Computed values

## Zr2TiSe6 in P-31m, sheet, 1 layer
HSE06+D3 results
mean distance to the nearest neighbour: 2.595 Å
height between the outermost atoms: 3.094 Å
lattice constant a: 6.417 Å

## B2 YRh in Pm-3m
PBEsol results
bulk modulus: 122 GPa

## LuOBr, Te substitutional on Br in a sheet, Te doping level: 12.5%
HSE06 results
theoretical widest gap near the Fermi level: 2.260 eV
theoretical gap between filled and empty levels: 0.000 eV

## YScZn6 in P4/mmm, #123, Hg substitutional on Zn (next to 8 Zn), substituted fraction x = 1/24
PBEsol results
density of states within about 0.4 eV of the Fermi level: 0.301 states/eV per atom

## Cu2HgGeS2Se2 in Fmm2, #42, (110) face, thickness t = 11.2 Å
PET-MAD-S 1.6+D3(BJ) (machine-learned potential) results
surface energy: 0.75 J/m2

## MgYAl in P-62m, (10-10) surface, 12.6 Å film
r2SCAN+SOC results
work function: 3.26 eV

## KIrSe2 in R-3m, (11-20) surface, 7.7 Å film
HSE06 results
electron affinity: 2.86 eV

## MgZrSn in P4/nmm, #129, (001) face, thickness t = 7.8 Å
HSE06 results
density of states within about 0.2 eV of the Fermi level: 0.524 states/eV per atom

## ZrTi3N4 in I4/mmm, #139
SevenNet-0 (machine-learned potential) results
energy of formation: -1.74 eV/atom

## La2Co3RuGe4 in P-4m2, neutral Ge vacancy (next to 2 Co and 2 Ru), 30-atom cell
r2SCAN+rVV10 results
remark: doubtful
net spin moment of the cell: 4.843 μB

## Ba2SrCaO4 in P2/m, #10, neutral Ca vacancy, supercell size: 32 atoms
r2SCAN results
mean outward shift of the defect site's first shell of neighbours: 0.373 Å
largest shift of a host atom: 0.379 Å

## L12 TaRh3 in Pm-3m, #221
PBEsol results
density of states within about 0.4 eV of the Fermi level: 0.613 states/eV per atom

## Co2Ag3Cu3 in C2/m
PBEsol results
lattice constant a: 4.620 Å
lattice constant b: 2.662 Å
lattice constant c: 17.35 Å
density: 9.880 g/cm³
mean distance to the nearest neighbour: 2.598 Å
mean distance from Co to its 12 nearest neighbours: 2.633 Å

## Cu7GaAl4 in P-1, #2, neutral Cu vacancy (next to 5 Al, 6 Cu and 1 Ga), supercell size: 24 atoms
HISS results
density of states within about 0.4 eV of the Fermi level: 0.181 states/eV per atom

## Fe3Sn7 in Im-3m, neutral C interstitial, 40-atom cell, Sn-rich
r2SCAN results
defect formation energy: 2.33 eV

## SrCu3 in P6_3/mmc, #194
PET-MAD-S 1.6 (machine-learned potential) results
remark: without LO-TO splitting
top optical phonon: 227 cm-1

## Mn3SnGe2 in P6/mmm
PBEsol results
density of states within about 0.4 eV of the Fermi level: 0.619 states/eV per atom
spin polarisation near the Fermi level: -5.40 %
largest spin moment on one atom: 1.995 μB

## ZrTi3Ge2 in I4mm, (100) surface, 5.6 Å film
HSEsol results
density of states within about 0.2 eV of the Fermi level: 0.776 states/eV per atom

## Sc3Ni2Ga in P4/mmm, #123
BEEF-vdW results
remark: doubtful: it includes the strain energy of another functional's geometry
energy of formation: -0.55 eV/atom

## HfZr4Al in Amm2, #38
PET-OMAD-S (machine-learned potential) results
transverse speed of sound in a polycrystal: 2.518 km/s
elastic Debye temperature: 302.5 K

## Sn2Ge3Si7 in Pm, #6, neutral antisite Si on the Sn sublattice (next to 4 Si), supercell size: 24 atoms
mBEEF results
theoretical widest gap near the Fermi level: 0.819 eV
theoretical gap between filled and empty levels: 0.819 eV

## Rh5Co in P-3m1, #164, (10-10) face, thickness t = 4.6 Å
r2SCAN+rVV10 results
net moment: 1.23 μB/atom

## CoPt2 in I4_1/amd, #141, (001) face, thickness t = 5.7 Å
PBEsol+SOC results
remark: doubtful: it includes the strain energy of another functional's geometry
surface energy: 2.74 J/m2

## TiAgAl2 in I-4m2, neutral Ag vacancy, 36-atom cell, from the pure elements
r2SCAN results
defect formation energy: 1.53 eV

## RbK3Au2P2 in Pm, #6, neutral Rb vacancy, 32-site supercell, all Δμ = 0 relative to the elemental phases
LDA results
remark: doubtful: it includes the strain energy of another functional's geometry
defect formation energy: 1.71 eV

## Li2BaSrSb2 in P-3m1, #164, (11-20) face, thickness t = 12.1 Å
LDA results
remark: doubtful: it includes the strain energy of another functional's geometry
surface energy: 0.68 J/m2

## Sr4CaTe5 in I4/mmm, #139, neutral Te vacancy (next to 6 Sr), supercell size: 30 atoms
HSE06 results
theoretical widest gap near the Fermi level: 1.533 eV
theoretical gap between filled and empty levels: 0.515 eV
net spin moment of the cell: 0.000 μB
largest spin moment on one atom: 0.000 μB

## Hf2S in P63/mmc
r2SCAN+SOC results
density of states within about 0.4 eV of the Fermi level: 0.431 states/eV per atom

## CsRbC2 in Pnma, #62, neutral Cs vacancy, supercell size: 32 atoms
r2SCAN+D3(BJ)-ATM results
net spin moment of the cell: 1 μB
largest spin moment on one atom: 0.039 μB

## Ga3AlP3As in Pm, #6, neutral antisite Ga on the P sublattice (next to 2 Al and 2 Ga), supercell size: 32 atoms
WC results
theoretical widest gap near the Fermi level: 0.602 eV
theoretical gap between filled and empty levels: 0.000 eV

## MgTiAu4 in Cmmm, #65, (010) face, thickness t = 4.3 Å
WC results
work function: 4.88 eV

## A15 V3Au in Pm-3n, #223, Zn substitutional on Au, substituted fraction x = 1/8
r2SCAN results
density of states within about 0.4 eV of the Fermi level: 1.255 states/eV per atom